Simulation summary

Formula; Case; Method; Remark; Result
amorphous SiO2 with 4.1 OH per nm²; "tricarbonyl(trimethylenemethane)ruthenium adsorbed on a full inhibitor layer of tris(dimethylamino)(methyl)silane (bound by SiMe(NMe2)3 + H* → SiC5H15N2* + C2H7N; 1.4 per nm²), 1.45 nm² cell"; r2SCAN+rVV10; "one patch of a glass that a learned potential made; the slab has a lower form"; "d(H_ads–Si_surf), shortest 2.98 Å; elevation of the precursor's Ru above the highest non-hydrogen atom of the undisturbed layer 0.8 Å; q_Bader of the adsorbed molecule -0.01 e"
wurtzite AlN with Be on 4.17% of the cation sites and O on 4.17% of the anion sites; stress-free, one quasi-random Al46Be2N46O2 cell, lowest unconstrained path found for polarization reversal in 48 formula units; HSE06 on r2SCAN+rVV10 geometries; not checked against measurements; ferroelectric switching energy barrier 88.8 meV per formula unit